Relaxed structures from a DFT study of Er on Al's site in Al8SbAs7 (F-43m)

They can include metastable forms and reference structures, such as a clean host or a free molecule. Learned potentials proposed many of the starting structures, and made any amorphous part.

A periodic cell (Al31As28ErSb4), relaxed in r2SCAN with forces of up to 0.30 eV/Å left:
64
Lattice="0 11.485 0 -11.485 0 0 0 0 11.485" pbc="T T T"
As -2.822 8.664 0.004
Sb -11.362 0.122 0.092
Al -4.324 1.417 1.419
Al -7.181 4.305 1.415
Al -1.514 4.36 1.421
Al -10.069 7.161 1.418
Al -7.125 9.972 1.421
Al -4.203 7.282 1.493
Al -1.431 10.054 1.488
Er -9.685 1.8 1.825
As -5.777 2.849 2.842
As -8.636 5.708 2.842
As -2.886 0.002 2.872
As -2.913 5.761 2.881
As -11.483 8.599 2.871
As -5.725 8.572 2.881
As -0.258 3.017 3.023
As -8.468 11.228 3.023
Al -1.509 7.237 4.25
Al -4.248 9.976 4.249
Al -7.189 1.423 4.295
Al -10.062 4.297 4.294
Al -4.346 4.296 4.299
Al -7.19 7.139 4.3
Al -1.517 1.423 4.371
Al -10.063 9.968 4.371
As -8.643 2.843 5.705
As -5.754 5.731 5.734
As -0.016 11.47 5.734
As -2.919 2.88 5.764
Sb -0.016 5.803 5.797
As -8.605 8.567 5.764
As -2.871 8.614 5.757
Sb -5.683 11.469 5.797
Al -7.191 4.294 7.142
Al -10.07 1.416 7.166
Al -1.511 4.253 7.228
Al -4.318 7.167 7.168
Al -7.233 9.975 7.229
Al -1.433 10.052 7.193
Al -4.213 1.494 7.282
Al -9.992 7.272 7.282
As -5.731 2.88 8.575
As -0.003 2.878 8.591
As -8.606 5.754 8.575
As -2.87 5.761 8.611
As -5.724 8.616 8.611
As -8.608 11.483 8.591
As -2.831 0.003 8.655
As -11.483 8.655 8.655
Al -7.129 1.424 9.981
Al -1.445 1.499 10.037
Al -4.253 4.252 9.97
Al -10.061 4.357 9.982
Al -7.234 7.232 9.97
Al -9.986 10.04 10.037
Al -1.433 7.191 10.057
Al -4.295 10.053 10.057
As -8.467 3.018 11.245
As -2.894 2.871 11.478
As -0.016 5.731 11.471
Sb -5.678 5.808 11.461
As -8.614 8.591 11.478
As -5.754 11.47 11.471

A periodic cell (Al31As28ErSb4, charge +2), relaxed in r2SCAN with forces of up to 0.16 eV/Å left:
64
Lattice="0 11.485 0 -11.485 0 0 0 0 11.485" pbc="T T T"
As -2.789 8.697 0.005
Sb -11.251 0.234 0.206
Al -7.139 4.347 1.314
Al -4.348 1.387 1.395
Al -1.537 4.364 1.401
Al -10.098 7.138 1.394
Al -7.122 9.948 1.4
Al -4.185 7.301 1.486
Al -1.396 10.089 1.516
Er -9.188 2.298 2.318
As -5.83 2.825 2.808
As -8.66 5.657 2.809
As -0.251 2.912 2.925
As -2.931 5.745 2.878
As -5.739 8.556 2.878
As -0.005 8.572 2.865
As -8.574 11.233 2.925
As -2.913 11.481 2.864
Al -1.546 7.25 4.235
Al -4.235 9.941 4.236
Al -7.125 1.369 4.344
Al -4.379 4.293 4.284
Al -10.115 4.361 4.344
Al -7.192 7.107 4.284
Al -1.536 1.386 4.366
Al -10.1 9.949 4.367
As -8.673 2.813 5.648
As -2.934 2.876 5.734
As -5.764 5.721 5.723
As -8.61 8.551 5.733
As -0.037 11.449 5.726
Sb -0.089 5.829 5.828
As -2.876 8.61 5.77
Sb -5.657 11.397 5.828
Al -10.097 1.387 7.145
Al -7.196 4.288 7.11
Al -1.549 4.231 7.236
Al -4.327 7.158 7.158
Al -7.255 9.936 7.236
Al -1.435 10.051 7.204
Al -4.194 1.51 7.299
Al -9.975 7.292 7.299
As -5.761 2.872 8.562
As -0.006 2.872 8.562
As -8.614 5.724 8.561
As -2.875 5.766 8.604
As -5.72 8.61 8.604
As -8.613 11.479 8.563
As -2.802 0.007 8.691
As -11.479 8.683 8.691
Al -4.251 4.241 9.934
Al -7.245 7.234 9.933
Al -7.137 1.395 9.967
Al -10.091 4.348 9.966
Al -1.409 1.558 10.084
Al -1.438 7.194 10.058
Al -4.291 10.048 10.057
Al -9.927 10.076 10.084
As -8.58 2.906 11.257
Sb -5.645 5.842 11.394
As -2.929 2.872 11.48
As -0.038 5.716 11.453
As -8.614 8.556 11.479
As -5.769 11.448 11.454

A periodic cell (Al31As28ErSb4, charge -2), relaxed in r2SCAN with forces of up to 0.14 eV/Å left:
64
Lattice="0 11.485 0 -11.485 0 0 0 0 11.485" pbc="T T T"
Sb -5.807 5.68 0.04
Sb -11.44 0.045 0.05
Al -4.298 1.424 1.424
Al -1.532 4.352 1.415
Al -10.062 7.188 1.423
Al -7.134 9.955 1.415
Al -4.27 7.217 1.462
Al -1.492 9.994 1.471
Al -7.35 4.136 1.554
Er -9.729 1.757 1.773
As -5.704 2.842 2.857
As -8.644 5.783 2.856
As -2.92 5.768 2.864
As -5.718 8.567 2.864
As -0.022 8.593 2.858
As -2.893 11.464 2.858
As -0.287 3.011 2.989
As -8.476 11.199 2.99
Al -7.311 1.532 4.181
Al -9.953 4.175 4.18
Al -1.51 7.22 4.243
Al -4.266 9.975 4.242
Al -1.534 1.426 4.338
Al -4.312 4.279 4.288
Al -7.207 7.175 4.287
Al -10.06 9.952 4.339
Sb -5.769 0.021 5.717
Sb -11.463 5.718 5.717
As -5.766 5.72 5.722
As -2.879 8.607 5.741
As -0.009 11.478 5.715
As -8.617 2.87 5.779
As -2.922 2.865 5.761
As -8.621 8.565 5.761
Al -10.055 1.431 7.177
Al -4.246 1.471 7.243
Al -1.519 4.245 7.217
Al -7.199 4.287 7.199
Al -10.014 7.241 7.244
Al -4.327 7.159 7.159
Al -7.242 9.967 7.217
Al -1.444 10.042 7.17
As -5.711 2.867 8.572
As -0.022 2.868 8.582
As -2.886 5.75 8.604
As -8.619 5.776 8.572
As -5.737 8.6 8.603
As -0.016 8.632 8.617
As -8.618 11.465 8.583
As -2.855 11.47 8.617
Al -7.145 1.422 9.949
Al -10.064 4.341 9.949
Al -1.472 1.478 10.004
Al -4.273 4.246 9.981
Al -7.24 7.214 9.98
Al -1.451 7.18 10.035
Al -10.007 10.014 10.004
Al -4.307 10.035 10.035
As -8.518 2.968 11.188
As -2.888 2.868 11.456
As -0.013 5.734 11.462
As -8.618 8.598 11.456
As -2.882 8.605 11.466
As -5.751 11.473 11.462

A periodic cell (Al31As28ErSb4, charge -2, atomic moments summing to 0.5 μB), relaxed in r2SCAN with forces of up to 0.17 eV/Å left:
64
Lattice="0 11.485 0 -11.485 0 0 0 0 11.485" pbc="T T T"
Sb -5.736 5.75 0.019
As -2.843 8.643 0.004
Sb -11.396 0.089 0.077
Al -4.302 1.427 1.418
Al -1.514 4.359 1.425
Al -10.059 7.183 1.418
Al -7.127 9.972 1.425
Al -7.258 4.227 1.482
Al -4.229 7.256 1.483
Al -1.454 10.031 1.476
Er -9.702 1.783 1.782
As -5.729 2.855 2.854
As -8.63 5.757 2.854
As -2.906 5.772 2.883
As -5.713 8.58 2.883
As -0.002 8.606 2.869
As -2.88 11.484 2.869
As -0.264 3.014 3.015
As -8.471 11.222 3.015
Al -7.255 1.488 4.241
Al -9.998 4.23 4.241
Al -4.321 4.291 4.314
Al -7.194 7.165 4.314
Al -1.497 7.234 4.261
Al -4.252 9.988 4.261
Al -1.52 1.428 4.375
Al -10.058 9.965 4.375
As -5.755 5.731 5.737
As -0.003 11.483 5.737
Sb -5.724 0.03 5.755
As -8.619 2.866 5.756
As -2.906 2.884 5.778
Sb -11.456 5.761 5.754
As -8.601 8.579 5.778
As -2.867 8.619 5.753
Al -10.058 1.428 7.172
Al -7.19 4.295 7.18
Al -1.501 4.26 7.221
Al -4.318 7.167 7.158
Al -7.226 9.985 7.221
Al -1.435 10.051 7.177
Al -4.22 1.487 7.266
Al -9.999 7.265 7.266
As -2.833 -0.001 8.641
As -5.709 2.878 8.585
As -0.005 2.88 8.594
As -8.608 5.777 8.585
As -2.866 5.765 8.611
As -5.72 8.619 8.611
As -0.002 8.652 8.641
As -8.606 11.48 8.594
Al -7.132 1.425 9.983
Al -1.452 1.488 10.036
Al -4.252 4.258 9.988
Al -10.06 4.354 9.984
Al -7.228 7.234 9.988
Al -9.997 10.033 10.036
Al -1.434 7.191 10.066
Al -4.295 10.052 10.066
As -8.473 3.012 11.217
As -2.876 2.881 11.475
As -0.004 5.741 11.48
As -8.605 8.61 11.475
As -5.744 11.481 11.48

A periodic cell (Al31As28ErSb4, charge -1, atomic moments summing to 0.3 μB), relaxed in r2SCAN with forces of up to 0.12 eV/Å left:
64
Lattice="0 11.485 0 -11.485 0 0 0 0 11.485" pbc="T T T"
Sb -5.754 5.732 0.009
Sb -11.41 0.076 0.067
Al -4.317 1.412 1.412
Al -1.532 4.348 1.41
Al -10.074 7.169 1.412
Al -7.138 9.955 1.41
Al -7.276 4.211 1.473
Al -4.243 7.243 1.47
Al -1.469 10.017 1.468
Er -9.718 1.768 1.791
As -5.745 2.839 2.84
As -8.647 5.741 2.84
As -2.924 5.758 2.865
As -5.729 8.562 2.865
As -0.02 8.59 2.857
As -2.896 11.466 2.857
As -0.283 3.008 2.999
As -8.479 11.204 2.999
Al -7.264 1.475 4.225
Al -10.012 4.222 4.225
Al -1.516 7.22 4.239
Al -4.266 9.97 4.239
Al -1.533 1.417 4.348
Al -4.335 4.279 4.287
Al -7.207 7.151 4.287
Al -10.069 9.953 4.348
Sb -5.743 0.005 5.738
As -8.637 2.849 5.741
Sb -11.482 5.744 5.739
As -5.77 5.716 5.719
As -2.883 8.603 5.741
As -0.019 11.467 5.717
As -2.928 2.864 5.758
As -8.623 8.558 5.758
Al -10.071 1.415 7.166
Al -1.521 4.243 7.213
Al -7.203 4.283 7.166
Al -4.332 7.154 7.153
Al -7.243 9.966 7.213
Al -1.445 10.041 7.173
Al -4.24 1.471 7.255
Al -10.015 7.246 7.255
As -5.727 2.865 8.568
As -0.022 2.865 8.581
As -2.885 5.748 8.6
As -8.621 5.759 8.568
As -5.738 8.601 8.6
As -0.014 8.636 8.629
As -8.621 11.464 8.581
As -2.85 11.472 8.629
Al -7.144 1.415 9.958
Al -1.464 1.477 10.016
Al -4.271 4.243 9.969
Al -10.072 4.343 9.958
Al -7.243 7.215 9.969
Al -1.447 7.177 10.04
Al -10.009 10.022 10.016
Al -4.31 10.039 10.039
As -8.503 2.984 11.207
As -2.898 2.862 11.457
As -0.022 5.724 11.461
As -8.624 8.588 11.457
As -2.86 8.626 11.469
As -5.762 11.464 11.461

A periodic cell (Al31As28ErSb4, charge +1, atomic moments summing to 0.6 μB), relaxed in r2SCAN with forces of up to 0.28 eV/Å left:
64
Lattice="0 11.485 0 -11.485 0 0 0 0 11.485" pbc="T T T"
Sb -11.338 0.146 0.165
Al -4.32 1.416 1.409
Al -7.192 4.294 1.413
Al -1.521 4.381 1.379
Al -10.07 7.166 1.409
Al -7.104 9.964 1.379
Al -4.205 7.281 1.473
Al -1.44 10.045 1.486
Er -9.672 1.813 1.947
As -5.764 2.853 2.834
As -8.632 5.721 2.834
As -2.888 0.005 2.864
As -2.916 5.76 2.874
As -11.48 8.597 2.864
As -5.726 8.569 2.874
As -0.295 3.083 3.046
As -8.402 11.19 3.046
Al -1.514 7.242 4.226
Al -4.244 9.972 4.226
Al -7.154 1.436 4.291
Al -10.049 4.332 4.291
Al -4.344 4.297 4.296
Al -7.188 7.141 4.296
Al -1.527 1.418 4.366
Al -10.067 9.959 4.366
As -8.641 2.845 5.694
As -5.753 5.732 5.725
As -0.007 11.478 5.715
As -2.93 2.875 5.766
Sb -0.049 5.81 5.82
As -8.61 8.556 5.766
As -2.87 8.616 5.757
Sb -5.676 11.437 5.82
Al -7.185 4.3 7.135
Al -10.07 1.416 7.158
Al -1.527 4.235 7.242
Al -4.321 7.164 7.159
Al -7.25 9.958 7.242
Al -1.426 10.059 7.173
Al -4.217 1.493 7.297
Al -9.993 7.269 7.296
As -8.614 0.005 8.59
As -11.48 2.872 8.591
As -5.749 2.88 8.581
As -8.606 5.736 8.581
As -2.874 5.766 8.609
As -5.719 8.611 8.609
As -0.007 8.671 8.658
As -2.814 11.479 8.658
Al -7.144 1.426 9.995
Al -1.427 1.492 10.035
Al -4.256 4.25 9.953
Al -10.059 4.342 9.995
Al -7.236 7.23 9.953
Al -1.434 7.194 10.05
Al -9.993 10.058 10.035
Al -4.291 10.052 10.049
As -8.514 2.972 11.298
As -2.893 2.871 11.468
As -0.01 5.742 11.457
Sb -5.688 5.798 11.459
As -8.615 8.593 11.468
As -2.822 8.663 11.48
As -5.744 11.475 11.457

A periodic cell (Al31As28ErSb4), relaxed in r2SCAN:
64
Lattice="0 11.485 0 -11.485 0 0 0 0 11.485" pbc="T T T"
As -5.748 0.028 0.018
As -2.861 2.844 0.031
As -11.457 5.737 0.017
As -8.64 8.623 0.033
Al -4.308 1.426 1.435
Al -1.427 4.309 1.43
Al -10.059 7.176 1.435
Al -7.175 10.057 1.431
Al -9.983 1.502 1.492
Al -7.231 4.253 1.479
Al -4.243 7.241 1.487
Al -1.489 9.993 1.488
As -2.857 0.024 2.849
As -5.741 2.851 2.84
As -8.632 5.744 2.839
As -0.001 2.874 2.865
As -2.865 5.74 2.861
As -11.46 8.625 2.851
As -5.743 8.62 2.862
As -8.611 11.484 2.866
Al -7.236 1.494 4.242
Al -9.988 4.248 4.241
Al -1.465 7.251 4.208
Al -4.23 10.02 4.208
Al -1.426 1.435 4.303
Al -4.31 4.271 4.259
Al -7.212 7.174 4.259
Al -10.049 10.057 4.304
As -5.87 5.614 5.592
As -2.767 8.716 5.646
As -11.467 0.017 5.728
As -8.638 2.845 5.737
As -2.867 2.873 5.727
Sb -0.001 5.747 5.731
As -8.61 8.616 5.728
Sb -5.736 11.482 5.733
Al -10.057 1.427 7.168
Al -4.244 1.497 7.23
Al -1.444 4.2 7.232
Al -7.214 4.271 7.154
Er -4.347 7.143 7.213
Al -9.988 7.239 7.229
Al -7.283 10.039 7.233
Al -1.398 10.085 7.159
As -8.635 0.039 8.618
As -2.864 0 8.606
As -11.447 2.849 8.618
As -5.742 2.88 8.604
As -8.606 5.742 8.604
As -11.483 8.621 8.605
As -2.719 5.619 8.738
As -5.869 8.766 8.744
Al -7.169 1.444 10.048
Al -1.491 1.496 9.987
Al -4.227 4.202 10.025
Al -10.041 4.314 10.048
Al -7.284 7.255 10.027
Al -9.985 9.992 9.986
Al -1.381 7.177 10.088
Al -4.307 10.103 10.091
Sb -11.476 0.005 11.481
As -8.608 2.877 11.473
Sb -5.733 5.749 11.464
As -2.865 8.618 11.47

A periodic cell (Al63As56ErSb8), relaxed in r2SCAN:
128
Lattice="-11.485 0 11.485 0 11.485 11.485 -11.485 11.485 0" pbc="T T T"
As -2.87 2.845 0.032
As -8.643 8.616 0.034
As -2.869 0.029 2.849
As -5.74 2.872 2.874
As -0.004 2.871 2.872
As -8.612 5.745 2.873
As -2.871 5.736 2.869
As -11.457 8.616 2.85
As -5.75 8.614 2.87
As -8.614 11.481 2.872
Al -4.311 4.311 4.311
Al -7.174 7.174 4.311
Al -10.051 10.055 4.309
Al -12.914 12.92 4.309
As -14.226 8.743 5.62
As -8.611 2.873 5.744
As -2.872 2.868 5.736
As -5.743 5.742 5.742
Sb -0.005 5.742 5.741
As -8.616 8.613 5.736
As -2.872 8.613 5.747
As -11.464 11.506 5.74
Sb -5.743 11.481 5.741
As -8.638 14.332 5.747
Al -7.174 4.31 7.174
Al -9.991 7.233 7.235
Al -4.311 7.174 7.174
Al -7.239 9.988 7.237
Al -12.879 10.091 7.169
Al -10.056 12.915 7.181
Al -15.736 12.978 7.236
Al -12.982 15.731 7.237
As -8.642 0.033 8.619
As -11.455 2.846 8.617
As -5.75 2.868 8.615
As -8.616 5.734 8.615
As -2.872 5.747 8.614
As -11.489 8.611 8.612
As -5.738 8.614 8.614
As -0.005 8.615 8.615
As -14.359 11.479 8.614
As -8.613 11.488 8.615
As -2.87 11.48 8.615
As -11.483 14.357 8.615
As -5.748 14.354 8.614
As -8.616 17.222 8.615
As -14.226 5.619 8.744
As -17.357 8.748 8.749
Al -7.238 7.236 9.989
Al -9.99 9.989 9.99
Al -12.98 12.979 9.991
Al -15.733 15.731 9.988
Al -10.051 4.307 10.056
Al -12.878 7.167 10.093
Al -15.804 10.094 10.096
Al -4.31 10.052 10.053
Al -18.663 12.921 10.057
Al -7.174 12.914 10.053
Al -10.056 15.794 10.053
Al -12.917 18.66 10.053
As -8.615 2.871 11.483
As -11.462 5.738 11.509
Sb -5.745 5.739 11.481
As -14.358 8.613 11.481
As -8.612 8.615 11.488
As -2.871 8.613 11.482
As -17.233 11.509 11.511
Sb -11.482 11.485 11.484
As -5.745 11.482 11.483
Sb -0.003 11.483 11.487
As -14.354 14.357 11.488
As -8.613 14.356 11.48
As -11.488 17.225 11.483
Al -12.915 4.307 12.92
Al -10.053 7.181 12.916
Al -18.663 10.055 12.921
Al -7.175 10.052 12.916
Al -15.79 12.918 12.917
Al -4.32 12.914 12.919
Al -12.917 15.794 12.915
Al -10.057 18.651 12.92
Al -15.735 7.235 12.979
Al -12.979 9.991 12.979
Al -21.477 12.978 12.979
Al -9.989 12.979 12.98
Al -18.723 15.731 12.977
Al -7.235 15.734 12.978
Al -15.735 18.719 12.977
Al -12.98 21.475 12.98
As -8.638 5.743 14.334
As -17.226 14.333 14.335
As -11.482 8.616 14.357
As -5.748 8.612 14.356
As -14.354 11.488 14.356
As -8.613 11.479 14.357
As -11.49 14.355 14.357
As -14.357 17.22 14.355
Al -12.981 7.238 15.731
Al -15.732 9.989 15.731
Al -18.723 12.975 15.734
Al -7.235 12.976 15.735
Al -21.48 15.731 15.734
Al -9.992 15.734 15.734
Al -12.943 18.727 15.693
Al -15.727 21.512 15.693
Al -10.055 10.053 15.796
Al -12.917 12.914 15.795
Al -15.805 15.757 15.759
Al -18.698 18.651 15.758
As -17.357 17.099 17.1
As -8.615 8.614 17.224
As -11.487 11.483 17.225
As -14.356 14.354 17.222
Sb -11.492 17.226 17.229
Sb -17.228 22.962 17.23
Al -12.917 10.053 18.659
Al -10.054 12.918 18.65
Al -15.734 12.976 18.72
Al -12.942 15.69 18.73
Al -18.698 15.757 18.652
Al -21.479 18.721 18.721
Er -15.796 18.661 18.665
Al -18.768 21.517 18.732
Al -12.978 12.977 21.479
Al -15.725 15.69 21.514
Al -18.767 18.731 21.518
Al -21.479 21.477 21.479
Sb -17.227 17.228 22.962

A periodic cell (Al31As28ErSb4), relaxed in HSE06 with forces of up to 0.14 eV/Å left:
64
Lattice="0 11.485 0 -11.485 0 0 0 0 11.485" pbc="T T T"
As -5.749 0.032 0.021
As -2.857 2.842 0.034
As -11.453 5.735 0.019
As -8.643 8.626 0.035
Al -4.308 1.428 1.434
Al -1.426 4.311 1.429
Al -10.057 7.176 1.435
Al -7.174 10.058 1.429
Al -9.985 1.498 1.489
Al -7.232 4.251 1.479
Al -4.242 7.242 1.485
Al -1.489 9.994 1.488
As -2.858 0.028 2.846
As -5.74 2.85 2.839
As -8.633 5.743 2.838
As -11.457 8.626 2.847
As -0.002 2.872 2.864
As -2.866 5.74 2.861
As -5.744 8.619 2.861
As -8.611 11.481 2.865
Al -7.237 1.493 4.24
Al -9.99 4.247 4.239
Al -1.457 7.249 4.203
Al -4.234 10.027 4.203
Al -1.427 1.434 4.303
Al -4.311 4.268 4.256
Al -7.216 7.173 4.255
Al -10.05 10.057 4.303
As -5.89 5.594 5.575
As -2.744 8.739 5.623
As -11.463 0.021 5.727
Sb -5.738 0.001 5.734
As -8.639 2.845 5.735
As -2.866 2.873 5.727
Sb -11.482 5.746 5.734
As -8.61 8.618 5.727
Al -10.056 1.428 7.168
Al -4.243 1.495 7.231
Al -1.44 4.198 7.234
Al -7.219 4.265 7.155
Er -4.34 7.145 7.206
Al -9.988 7.241 7.231
Al -7.286 10.044 7.235
Al -1.391 10.093 7.158
As -8.637 0.04 8.618
As -11.445 2.847 8.617
As -5.742 2.877 8.605
As -8.607 5.742 8.605
As 0 8.62 8.609
As -2.864 11.483 8.609
As -2.704 5.6 8.759
As -5.885 8.78 8.76
Al -7.171 1.442 10.048
Al -1.49 1.495 9.987
Al -4.229 4.197 10.033
Al -10.042 4.312 10.048
Al -7.288 7.255 10.034
Al -9.988 9.995 9.988
Al -1.376 7.172 10.095
Al -4.313 10.108 10.095
Sb -11.48 0.004 11.48
As -8.608 2.876 11.471
Sb -5.735 5.749 11.467
As -2.864 8.62 11.467

A periodic cell (Al31As28ErSb4), relaxed in DD-RSH-CAM:
64
Lattice="0 11.485 0 -11.485 0 0 0 0 11.485" pbc="T T T"
As -5.746 0.03 0.019
As -2.861 2.843 0.031
As -11.454 5.738 0.019
As -8.641 8.623 0.032
Al -4.308 1.427 1.434
Al -1.427 4.31 1.429
Al -10.057 7.176 1.434
Al -7.173 10.057 1.429
Al -9.987 1.497 1.487
Al -7.228 4.255 1.478
Al -4.245 7.238 1.484
Al -1.489 9.995 1.487
As -2.86 0.026 2.847
As -5.739 2.851 2.839
As -8.633 5.745 2.839
As -11.458 8.624 2.848
As -0.001 2.874 2.866
As -2.865 5.741 2.862
As -5.742 8.619 2.862
As -8.61 11.483 2.866
Al -7.232 1.492 4.245
Al -9.992 4.251 4.244
Al -1.457 7.249 4.208
Al -4.234 10.027 4.207
Al -1.428 1.434 4.304
Al -4.312 4.271 4.258
Al -7.213 7.171 4.258
Al -10.05 10.056 4.304
As -5.884 5.599 5.58
As -2.748 8.736 5.625
As -11.464 0.02 5.729
As -8.639 2.845 5.736
As -2.867 2.875 5.728
Sb -0.001 5.747 5.734
As -8.609 8.617 5.729
Sb -5.736 11.482 5.734
Al -10.056 1.428 7.168
Al -4.246 1.494 7.227
Al -1.44 4.202 7.232
Al -7.216 4.268 7.154
Er -4.341 7.145 7.207
Al -9.99 7.237 7.227
Al -7.282 10.044 7.233
Al -1.394 10.09 7.158
As -8.637 0.038 8.615
As -2.865 0 8.606
As -11.446 2.847 8.616
As -5.741 2.878 8.604
As -8.606 5.743 8.604
As 0.001 8.619 8.606
As -2.707 5.603 8.755
As -5.882 8.777 8.756
Al -7.17 1.441 10.048
Al -1.489 1.494 9.989
Al -4.231 4.202 10.032
Al -10.044 4.313 10.048
Al -7.283 7.253 10.033
Al -9.989 9.995 9.989
Al -1.379 7.172 10.092
Al -4.312 10.105 10.093
Sb -11.481 0.003 11.48
As -8.607 2.877 11.472
Sb -5.733 5.75 11.465
As -2.866 8.618 11.469
